First-principles data

crystal, symmetry, method, r2SCAN-calculated average conduction-band effective mass parallel to the layers [m_e]
trigonal GaSeCl, P3m1, "derived from a calculation of effective masses (r²SCAN on HSE06+D3's structure, without spin-orbit coupling)", 0.16
orthorhombic InOI (indium oxyiodide), Pmmn, DFT (r2SCAN), 0.24
orthorhombic Cu7Ga11S20, P222, "derived from a calculation of effective masses (r²SCAN on HSE06+D3's structure, without spin-orbit coupling)", 0.25
GeSiBr, P-3m1, DFT (r2SCAN), 0.17
hexagonal MoSe2 (molybdenum diselenide), P63/mmc, "derived from a calculation of effective masses (r²SCAN on HSE06+D3's structure, without spin-orbit coupling)", 0.54
orthorhombic SbOI (antimonyl iodide), Cmce, DFT (r2SCAN), 0.24
orthorhombic InOCl (indium oxychloride), Pmmn, "derived from a calculation of effective masses (r²SCAN on HSE06+D3's structure, without spin-orbit coupling)", 0.32
In3AsSe2S, R3m, "derived from a calculation of effective masses (r²SCAN on HSE06+D3's structure, without spin-orbit coupling)", 0.11
Zn2SeBr2, P-4m2, "derived from a calculation of effective masses (r²SCAN on HSE06+D3's structure, without spin-orbit coupling)", 0.23
trigonal GaTeCl, P3m1, "derived from a calculation of effective masses (r²SCAN on HSE06+D3's structure, without spin-orbit coupling)", 0.30
orthorhombic ordered Sn0.5Ge0.5I2, Pmm2, DFT (r2SCAN), 0.15
monoclinic ordered Hg0.5Zn0.5I2, C2/c, DFT (r2SCAN), 0.29